Simulation summary

HfZrNb2O8 [Pmm2, #25], (001) in-plane biaxial strain of -0.5% by PBEsol -> cell volume per atom 10.5 Å³ per atom